{"compound": "IrNi2Pd3", "space_group": "Amm2", "method": "optB88-vdW", "DOS within ~0.4 eV of E_F [states/eV per atom]": 1.649, "spin polarization near the Fermi level [%]": -35.05, "maximum spin magnetic moment on a single atom [μ_B]": 0.878}
{"compound": "tetragonal SrMg₂PtSi", "space_group": "I4mm", "method": "r²SCAN", "lattice constant a [angstrom]": 4.457, "unit-cell edge length c [angstrom]": 11.15, "calculated density [g/cm3]": 5.387, "mean nearest-neighbor separation [angstrom]": 2.706, "shortest interatomic distance d_min [angstrom]": 2.372}
{"compound": "zinc-blende CuCl", "space_group": "F-43m", "method": "r²SCAN", "Γ-point frequency of the computational cell's topmost phonon branch [cm⁻¹]": 246.9}
{"compound": "tetragonal MgHf₄Zr₅", "space_group": "P4/mmm", "method": "r²SCAN", "DOS within ~0.4 eV of E_F [states/eV per atom]": 1.190}